Simulation summary

Ti2N (P4_2/mnm), interstitial Li (Li(i)) diffusion
functional: PBEsol on r2SCAN geometries
remark: not checked against measurements; too small to resolve in some methods
energy barrier for migration parallel to [001]: 0.02 eV
3D migration barrier: 1.19 eV

reaction Al(C2H5)* → Al* + C2H5* on Al-terminated Al3Ti(110)
functional: harmonic transition-state theory on RPBE//rev-vdW-DF2
log₁₀ of the forward rate constant k_f (s⁻¹) at 200 °C: -0.4
log₁₀ of the forward rate constant k_f (s⁻¹) at 300 °C: 1.8
log₁₀ of the forward rate constant k_f (s⁻¹) at 400 °C: 3.4
log10 of the reverse rate constant in s⁻¹ at 300 °C, per site at unit coverages: 6.5

gaseous WCl4(NH2)⁺, singlet, cation of: amidotetrachlorotungsten
functional: ωB97X-D3(BJ)
zero-point energy correction: 0.902 eV
ω_min (harmonic): 76 1/cm
highest harmonic frequency ω_max: 3669 1/cm

OH-terminated amorphous HfO2 (6.7 OH nm⁻²), reaction O-H* + IMe → O* and (IMe·H)* (IMe = 1,3-dimethylimidazol-2-ylidene), 1.19 nm² periodic slab model
functional: rev-vdW-DF2//r2SCAN+rVV10
remark: not checked against measurements; one patch of a glass that a learned potential made
ΔE_r for forming the adsorbed products from the non-interacting reactants, with the surface annealed: -1.41 eV

α-cristobalite SiO2(101) with 4.9 Cl per nm², recoil ejection of Cl from the surface, kick along the outward normal to the Cl atom, which has 1 Cl-Si bond to the surface and is outermost, 1.63 nm² cell at 0 K, one trajectory after a recoil of 5.918 eV
functional: r2SCAN molecular dynamics
strongest attractive force pulling the chlorine atom back towards the surface: 3.45 eV/Å
height of the Cl atom above its initial position when the force peaks: 0.61 Å
trajectory angle to the surface normal upon detachment of the chlorine: 31 degrees
E_∥ of Cl as it clears the surface: 0.10 eV
kinetic energy of the substrate when Cl clears the surface: 0.46 eV
largest slab-atom displacement at the moment the ejected Cl comes clear: 0.30 Å

the aqueous cleavage of the Si-O bond of SiF3-OAs(OH)2 (a cluster model of arsenic-doped oxide) by H3PO4, 3 further explicit waters, etchant at 1 mol/L, associative path
functional: ωB97M-V/C-PCM//B3LYP-D4
remark: this method missed its lab check
ΔG‡ at 25 °C (maximum rise in G from the reactants or any prior minimum): 52.0 kJ/mol
per-bond log10 TST rate (rate in s⁻¹) for 1 M etchant at T = 25 °C: 3.7

isolated slab of 8 cation layers cleaved from bulk Fm-3m fluorite CeO2 parallel to (110), each surface carrying 4 added HF per 42 Å²
functional: PBEsol on r2SCAN+rVV10 geometries
remark: not checked against measurements; sensitive to the arrangement of H
magnitude of the vacuum-level offset between the two faces: 0.01 eV

hydrolytic Si–N scission by the acid H3O⁺(aq) in a Si(NH2)2(OH)-N(SiH3)2 cluster representing silicon nitride, 3 added explicit waters, c(etchant) = 1 mol/L, along the associative path
functional: DLPNO-CCSD(T)/CBS//B3LYP-D4 plus ωB97M-V/SMD solvation
remark: this method missed its lab check; the change with temperature is unreliable; probably overstates the barrier, as another protonated group would leave first; ωB97M-V's Si-N barriers are far below those from measured etch rates
per-bond log10 TST rate (rate in s⁻¹) for 1 M etchant at T = 80 °C: -0.3
per-bond log10 TST rate (rate in s⁻¹) for 1 M etchant at T = 160 °C: 1.7

wurtzite GaN (P6_3mc), Ge(Ga)–H(i) pair, total magnetic moment 0 μB for q = +2 and 1 μB for q = +1, metastable configuration at q = +2
functional: DFT-HSE06
remark: one charge is never the lowest (negative U); the pair isn't bound at some charges
ΔQ (+2/+1): 5.39 amu^½ Å
maximum atomic displacement between charge states +2 and +1: 0.54 Å

gas-phase dipolar dissociation e⁻ + Co(CO)(NO)(PH3) → Co(NO)(PH3)⁻ + CO⁺ + e⁻
functional: B2GP-PLYP-D3(BJ)//ωB97X-D3(BJ)
remark: not checked against measurements; an electronic state is unsure
thermochemical reaction threshold ΔE(0 K): 15.45 eV

dissociation of [MoO2Cl(OH)(H2O)2] into [MoO3Cl]⁻, H⁺ and 2 H2O in water
functional: PBE0-D3(BJ)/SMD//B3LYP-D4 with 12 explicit outer waters
remark: the same calculation in ωB97M-V/SMD missed its lab check; the method's mean absolute error on like measurements is 2.2 log units
ionisation constant pKa at 25 °C: 1.5

asymmetric 43.1° grain boundary (3 -15 5)/(13 -9 3) (Σ37) in CsCl-type RuAl
functional: LAK + Landauer transport
remark: the same calculation in r2SCAN missed its lab check on pure metals' clean boundaries
area-specific resistance: 1.72 fΩ m²
mean reflection coefficient for electrons arriving from the (3 -15 5) grain: 69.1 %
mean reflection coefficient for electrons arriving from the (13 -9 3) grain: 69.9 %
Landauer conductance per unit area: 0.4047 ×10¹⁵ S/m²

AlN (P63mc), wurtzite structure, in shear on (11-22) along [11-2-3], other stresses relaxed
functional: RPBE
remark: not checked against measurements
engineering shear strain γ_m corresponding to the stress maximum: 14.7 %

cuprite Cu2O, H(i) defect, most stable geometry for each charge state
functional: DD-r2SCAN
remark: not checked against measurements
trap level E_t − E_v (+1/0): 0.35 eV
pressure coefficient of the energy separation from the VBM up to the (+1/0) level: -16 meV/GPa
pressure coefficient of the depth of the (+1/0) charge transition level below the conduction band edge: 36 meV/GPa

NiAl (Pm-3m), Al vacancy
functional: RPBE + transition-state theory with r2SCAN vibrations
remark: the same calculation in r2SCAN missed its lab check on diffusion in compounds; its lowest form is Ni vacancy plus Ni on Al's site
log10(D_defect / cm² s⁻¹) at 300 °C: -16.8

gas-phase ion-pair formation e⁻ + SiMe2(NH2)2 → SiMe(NH2)2⁺ + CH3⁻ + e⁻
functional: r2SCAN-D4//ωB97X-D3(BJ)
remark: not checked against measurements
thermochemical reaction threshold ΔE(0 K): 9.27 eV

Sn-substituted perovskite CaTiO3 (6 Sn on Ti sites per 8 formula units), single SQS, zero stress, space group P21
functional: r2SCAN+rVV10
remark: not checked against measurements
effective coordination number (ECoN) of Sn: 6
maximum displacement d_max of Sn from its ideal site: 0.02 Å
average Ti bond length: 1.961 Å
minimum bond length around Ti: 1.863 Å
effective coordination number (ECoN) of Ti: 5.7
maximum displacement d_max of Ti from its ideal site: 0.10 Å

wurtzite-type GaN with magnesium substituted on 8.33% and hafnium on 8.33% of the cation sites, film orientation (0001), -2% biaxial strain, Ga40Mg4Hf4N48 simulation cell, one quasi-random structure
functional: DFT-r2SCAN
remark: not checked against measurements
ε_⊥^S (static, E ⊥ c): 9.48
clamped static relative permittivity along the c axis: 11.33

Mo((CH3)3CN)2 adsorbed on Si-terminated tetragonal MoSi2(112)
functional: RPBE//rev-vdW-DF2
remark: the same calculation in rev-vdW-DF2 missed its lab check
formation energy relative to Mo(s), CH4(g), NH3(g) and H2(g): 7.37 eV

aqueous deprotonation step [MoO3(C2H4NO2)(H2O)]⁻ → [MoO3(C2H4NO2)(OH)]²⁻ + H⁺, ligand, in any protonation state: glycinate
functional: DLPNO-CCSD(T)/CBS//B3LYP-D4 plus ωB97M-V/SMD solvation with no outer waters and a literature proton hydration energy
remark: the same calculation in ωB97M-V/SMD missed its lab check; the method's mean absolute error on like measurements is 4.4 log units
ionisation constant pKa at 25 °C: 15.5

CsCl-type YAu, r2SCAN-optimized geometry
functional: r2SCAN with spin–orbit coupling + Boltzmann transport with a constant mean free path
remark: not checked against measurements
transverse orbital magnetoresistance ratio averaged over three axes for field times mean free path of 100 T nm: 0.37 %
transverse orbital magnetoresistance ratio averaged over three axes for field times mean free path of 1000 T nm: 15 %
orbital contribution to the longitudinal magnetoresistance at Bλ = 100 T nm, averaged over x, y and z: 0.091 %
orbital contribution to the longitudinal magnetoresistance at Bλ = 1000 T nm, averaged over x, y and z: 2.5 %

unimolecular gas-phase decomposition of SnH2(NH2)2 to SnH2(NH2) + NH2
functional: ωB97M-V//ωB97X-D3(BJ)
remark: not checked against measurements
BDE(0 K): 3.13 eV

Si0.5Ge0.5(100) 2×1 with a single H bonded to each dimer atom, etch step (*Ge)2SiF2 + HF(g) + H2O(g) → (*Ge)SiF3 + *GeH + H2O(g) (HF breaking the Si-Ge back bond, with H2O as the proton's relay; once the site has reacted with 1 HF), initial bond lengths at one Si site: Si–F 1.60 and 1.60 Å, Si–Ge 2.37 and 2.37 Å, cell area 1.22 nm²
functional: ωB97M-V//r2SCAN+rVV10 with a CCSD(T) cluster correction
remark: r2SCAN+rVV10 missed its lab check on barriers; a higher saddle may lie on the way; one random arrangement of the alloy; the saddle covers only a later part of the step; the saddle covers only part of the step
reverse barrier height referenced to the adsorbed products: 1.82 eV

gaseous SiClBr⁻, doublet, anion of: bromochlorosilylene
functional: ωB97X-D3(BJ)
Si–Cl separation: 2.200 Å
Si–Br separation: 2.389 Å
angle Br-Si-Cl: 98 degrees